DFT results

According to HSE06-D3(BJ)//r²SCAN+rVV10, the ligand transfer O* + COF2 → O-COF* + F*, which hands F to a top Al atom (originally bonded to 3 O) on clean surface of amorphous Al₂O₃ (lateral cell area of 1.11 nm²) (remark: not checked against measurements; a higher saddle may lie on the way; one patch of a glass that a learned potential made; the saddle covers only a later part of the step; the saddle covers only part of the step) has a reverse activation barrier, Ea,rev of 1.16 eV.
According to PBEsol ΔSCF on r²SCAN+rVV10 geometries, a surface O atom (bonded to Si, and to W of the adsorbate; 0.3 Å below the adsorbate-free surface's top heavy atom) beside the adsorbed product of the step O-WCl4* + BEt3 → O-WEtCl3* + BEt2Cl (earlier: WCl5 binds at O-H and loses Cl as HCl) on α-cristobalite SiO₂(101) slab with single (Q3) silanols at a coverage of 4.9 nm⁻² (surface coverage 0.61 nm⁻²) (remark: its lab check passed, but had no case like this; the product may have lower forms) has an EB(O 1s) (adsorbate-free surface E_vac = 0, calibrated to one experimental line) of 538.05 eV and an O 1s core-level shift with respect to the substrate line of 0.11 eV.
According to optB88-vdW//rev-vdW-DF2, the reaction Hf(NH3)Cl* → HfCl* + NH3* on Hf/N-terminated HfN(100) (remark: the same calculation in rev-vdW-DF2 missed its lab check; the saddle is mainly another motion than the bond's breaking) has an ETS − EIS, with the adsorbed reactant as initial state of 0.56 eV.
At the r²SCAN+rVV10 level, o-Hf₀.₅Zr₀.₅O₂ (Pca2₁, polar) (-3% biaxially strained (101) film, disorder represented by a single Hf₁₆Zr₁₆O₆₄ SQS, concerted polarization flip, polar and spacer layers exchanging roles) (remark: this method missed its lab check; probably an upper bound; real films switch at far lower fields) shows an intrinsic coercive field for forward switching, from the steepest slope of the energy path of 18.7 MV/cm and an intrinsic coercive field for backward switching, from the steepest slope of the energy path of 9.1 MV/cm.
According to HSE06 ΔSCF on r²SCAN+rVV10 geometries, a Hf atom (in C13H17HfO; bonded to O and 10 C, and to O of the surface) of reacted Hf(MeCp)2Me(OMe) (split into C13H17HfO (on O) and CH3 (on Cu)) on bare Cu₂O(111) surface (surface coverage 0.81 nm⁻²) (remark: its lab check passed, but had no case like this; another termination may be more stable; the surface is metastable, as it has a lower form; includes a rearrangement of the slab; its calibration, in a metal, may not carry over; other products may be lower; less sure, as electrons probably drifted into a level that the hole pulls down; less sure for a transition metal in a compound) has an EB(Hf 4f7/2) (adsorbate-free surface E_vac = 0, calibrated to one experimental line) of 21.46 eV.
According to LAK on r²SCAN geometries, an O atom (bonded to 3 In and 1 Ga; to 4 In and 1 Ga without the defect; 2.55 Å from the defect) at an O vacancy holding two H (charge +2; as one H on metal and a hydroxyl; the missing O was bonded to 3 In; nearest metals In at 2.1 Å, In at 2.1 Å, In at 2.2 Å, In at 3.0 Å and In at 3.5 Å) in amorphous mixed oxide of indium, gallium and zinc in the atomic proportions 4:1:1 (remark: such values missed their lab check; a learned potential made the glass; the structure isn't a minimum in HSE06) has a ¹⁷O NMR quadrupolar coupling parameter C_Q of 2.77 MHz.
According to r²SCAN + Kubo-Greenwood on PBEsol geometries, randomly placed Cl atoms on Rh sites in cubic rhodium aluminide (RhAl) [No. 221] (concentration 24% on the rhodium sublattice, 11.8 per 100 sites overall, frozen ions, orientationally averaged) (remark: the lattice partly rebuilt itself on relaxing; a cell changed shape, which a film might not allow; not fully relaxed) has a residual (zero-temperature) resistivity of 286 uOhm cm and a residual resistivity per unit defect concentration of 24 μΩ cm per % of sites.
According to LC-ωPBE-D3(BJ)/SMD//B3LYP-D4, the reaction of the SiGe model cluster Ge(OH)₃-SiH₃ with OH⁻ and N(CH₃)₄⁺ in water that breaks the Ge–Si bond (reactants plus 3 explicit H2O, preformed etchant complex conc. 1 M, associative mechanism) (remark: this method missed its lab check; the change with temperature is unreliable; ωB97M-V's barriers for Ge and SiGe are far above those from measured etch rates) has a common logarithm of the transition-state theory (TST) rate per bond per second with 1 molar pre-associated etchant at 80 °C of -1.7.
At the RPBE level, adsorbed Nb cluster of size n = 4 on Co(0001) (prior to any reaction with the substrate) (remark: the same calculation in r2SCAN+rVV10 missed its lab check) shows an energy of the non-flat (heaped or upright) geometry referenced to the flat-lying geometry of 0.51 eV.
At the DFT-r2SCAN level, an O atom (bonded to 2 Ga and 1 Zn; 2.55 Å from the defect) at an O vacancy (charge 0; the missing O was bonded to 2 Ga and 1 Zn; nearest metals Ga at 1.5 Å, Ga at 1.5 Å, Zn at 2.3 Å, Ga at 2.9 Å and Ga at 3.3 Å) in non-crystalline Ga-Zn oxide of metal composition Ga:Zn = 2:1 (remark: such values missed their lab check; a learned potential made the glass) shows a ¹⁷O NMR quadrupolar coupling parameter C_Q of 5.16 MHz and an asymmetry parameter η of the electric field gradient tensor of 0.23.
At the TASK level, an O vacancy with 2 of its neighboring O swapped for 2 N, near the a-SiO₂/a-InGaZnO₄ interface (a-SiO₂ side of interface 1, d = 1.6 Å) (remark: one site in one model; includes a wider rearrangement of the stack; the same calculation in HSE06 missed its lab check) shows a thermodynamic charge-state transition energy (+3/+1) measured from the valence band top of amorphous InGaZnO₄ of 1.04 eV and a thermodynamic charge-state transition energy (+1/0) measured from the valence band top of amorphous InGaZnO₄ of 1.36 eV.
According to r²SCAN+rVV10, an unsupported (101) nanosheet comprising 8 cationic layers of orthorhombic Pca21-Hf₀.₅Zr₀.₅O₂ (polar axis along c, alternating Hf and Zr planes, 1 HCl adsorbed per 37 Å² surface cell on each side) (remark: not checked against measurements; it may have no barrier to the lower form; only metastable) has a mean Cl–cation bond length for 1-coordinated Cl at the positive polarization face of 2.42 Å, a mean Bader charge on Cl coordinated by 1 cation(s), positive face of the polarisation of -0.69 e, an average M–O_3c bond length on the positive polar face of 2.12 Å, a mean Bader partial charge on oxygen atoms bridging 3 cations at the face toward which the polarization points of -1.30 e, a d_avg(OH–cation) for 2-fold coordination at the positive polar surface of 2.18 Å and an average QTAIM charge of OH with 2 cation neighbors at the surface with positive polarization charge of -0.70 e.
At the LAK on r²SCAN geometries level, a Zn atom (with a share of the trapped electrons; neighbours O at 1.91 and 1.98 Å; nearest metal Zn at 2.46 Å; 1.92 Å from the defect) at an O vacancy holding one H (charge -1; as H on metal; the missing O was bonded to 5 Zn; nearest metals Zn at 1.8 Å, Zn at 1.9 Å, Zn at 2.1 Å, Zn at 2.2 Å and Zn at 2.3 Å) in non-crystalline In-Zn oxide of metal composition In:Zn = 1:2 (remark: such values missed their lab check; a learned potential made the glass; it may ionize in a larger cell; metals trap two of the electrons, and in HSE06 such forms are almost never as stable as charge +1) shows a ⁶⁷Zn C_Q of 42.6 MHz and an asymmetry parameter η of the electric field gradient tensor of 0.55.
At the HISS level, an F-containing O vacancy near the interface of Al₂O₃ on an In-terminated InP(001) surface (0.1 Å into the amorphous Al2O3 from interface 1, the upper cation-terminated (001) face of InP against Al2O3) (remark: one site in one model; shallow levels aren't counted; includes a wider rearrangement of the stack) shows a stable charge state across the InP band gap of 1 e.
At the DFT-r2SCAN level, an O atom (neighbours Ga at 1.84 Å (which has 4 O), Ga at 1.86 Å (4 O), Ga at 2.05 Å (5 O), In at 2.50 Å (7 O)) in amorphous mixed oxide of indium, gallium and zinc in the atomic proportions 1:4:1 (undefected host, quenched structure no. 5) (remark: not checked against measurements; a learned potential made the glass) shows an initial-state O 1s core-level binding energy shift relative to the O average in the defect-free film of 0.50 eV.
According to optB86b-vdW on r²SCAN geometries, a neutral vacant rhodium site in orthorhombic rhodium silicide (RhSi) [No. 62] (remark: not checked against measurements) has a formation energy referenced to bulk Rh of 2.73 eV.
At the RPBE level, Zn at the Cu(111)/Ta-terminated rock-salt TaN(111) coincidence interface (interfacial solute density of one atom per 0.72 nm², 13:9 surface cells in coincidence at 13.9°, TaN side strained by -2.3% and -2.3%) (remark: not checked against measurements; an idealized interface, with no sites tried inside the TaN; the partner has distorted) shows a min E_seg vs. substitutional solute in bulk Cu (E_seg < 0: segregation favored) of -0.08 eV.
At the r²SCAN ΔSCF on r²SCAN+rVV10 geometries level, a C atom (bonded to 3 H and C) of intact adsorbed Pt(MeCp)Me3 on clean monoclinic HfO₂(1̄11) slab (surface coverage 0.76 nm⁻²) (remark: its lab check passed, but had no case like this) shows an EB(C 1s) (adsorbate-free surface E_vac = 0, calibrated to one experimental line) of 290.34 eV.
According to PBEsol on HSE06 geometries, a pair made of iron substituting for gallium and zinc substituting for gallium in monoclinic gallium oxide (charge -1, spin 5/2, on the Ga site with 4 O at a mean 1.84 Å and the Ga site with 6 O at a mean 2.00 Å, about C1 symmetry, nucleus: Fe with 6 O at 1.88 to 2.17 Å, part of the defect and with the most spin) has a site spin magnetisation (Voronoi-cell integration) of 4.027 electrons.
According to ωB97M-V/SMD//B3LYP-D4, the aqueous cleavage of the Ge-Si bond of GeH2F-SiH3 (a cluster model of SiGe) by HF (3 further explicit waters, etchant at 1 mol/L, direct path with no adduct) (remark: this method missed its lab check; ωB97M-V's barriers for Ge and SiGe are far above those from measured etch rates) has a gas-phase electronic term ΔE‡_gas of the Gibbs energy of activation at 25 °C of 165.1 kJ mol⁻¹, a continuum solvation correction ΔΔG_solv to the free-energy barrier at 25 °C of -44.9 kJ mol⁻¹, a ΔZPE term of the free-energy barrier ΔG‡ at 25 °C of -5.1 kJ mol⁻¹, a thermal correction to ΔH‡ at 25 °C (ZPE not included) of 3.3 kJ mol⁻¹ and an entropic contribution (−TΔS‡) to the Gibbs free energy of activation at 25 °C of 40.8 kJ mol⁻¹.
According to r²SCAN on HSE06 geometries, a pair made of gallium substituting for zirconium and a vacant oxygen site in m-zirconia (charge 0, spin 1/2, on the O site with 3 Zr at a mean 2.09 Å, about C1 symmetry, nucleus: Zr with 6 O at 2.04 to 2.26 Å, with the most spin) (remark: hardly checked against measurements for such a metal; this charge is never the stable one; the orbital term is left out, and may be large; the isotropic part lacks core polarization; in a test radical the isotropic part was over 25% off the all-electron value) has a b(⁹¹Zr) (axial hf coupling, A∥ = a + 2b) of -12.2 MHz.
According to r²SCAN with HSE06 band edges, ruthenium in an interstitial position in tetragonal zirconium silicate (ZrSiO₄) [No. 141] (optimal growth conditions for doping, Ru at 0 eV on a chemical-potential scale where the pure element is 0) (remark: a lower state may be missing; not checked against measurements) has a formation energy in the -4 charge state with the Fermi level at the valence band maximum of 29.23 eV and a formation energy (EF = Eg/2) of 4.83 eV.
At the DFT-r2SCAN level, a Zn atom (bonded to 4 O; 2.90 Å from the defect) at interstitial H (charge -1; as a hydroxyl; nearest metals Zn at 2.3 Å, Zn at 2.3 Å, Zn at 2.6 Å, In at 2.6 Å and In at 2.6 Å) in non-crystalline In-Zn oxide of metal composition In:Zn = 1:5 (remark: not checked against measurements; a learned potential made the glass; metals trap two of the electrons, and in HSE06 such forms are almost never as stable as charge +1; without the cell's charged background, about 0.2 eV higher per unit of positive charge; with the core hole its sign may differ) shows an initial-state Zn 1s core-level binding energy shift relative to the Zn average in the defect-free film of 0.19 eV and a change in the atom's initial-state Zn 1s binding energy on introducing the defect of 0.22 eV.
According to DFT (LDA), Hf₀.₅Zr₀.₅O₂:Zn (Pca2₁, 3.12% cation-site substitution, 1.56% of O sites vacant for charge balance) (uniform switching through the tetragonal structure, (001) film, ε_biax = 0%, one quasirandom Zr₁₆Hf₁₅ZnO₆₃ cell) (remark: not checked against measurements) has a barrier height for polarization switching of 43.7 meV per formula unit, an energy of the switched state relative to the initial state, with the dopant sites unchanged of 9.1 meV per formula unit and a spontaneous polarisation along c, taken as half the switched charge of 52.0 μC cm⁻².